{"formula": "CaMnIrGe2", "sg": "I-4m2, tetragonal", "case": "(1 0 0) surface, thickness t = 4.0 Å", "xc": "PBEsol+SOC", "remark": "doubtful: it includes the strain energy of another functional's geometry", "E_surf [J m⁻²]": 1.4}
{"formula": "Ti4GaC2Se", "sg": "P-6m2, hexagonal", "case": "(11-20) surface, thickness t = 6.3 Å", "xc": "DFT (PBEsol)", "E_surf [J m⁻²]": 2.3}
{"formula": "CdHg2Se2Te", "sg": "Cmc21, orthorhombic", "case": "(1 0 0) surface, thickness t = 19.8 Å", "xc": "HISS", "remark": "doubtful: it includes the strain energy of another functional's geometry", "E_surf [J m⁻²]": 0.2}
{"formula": "ZrIrPtZn", "sg": "I-4m2, tetragonal", "case": "(1 0 0) surface, thickness t = 6.1 Å", "xc": "DFT (PBEsol)", "E_surf [J m⁻²]": 2.3}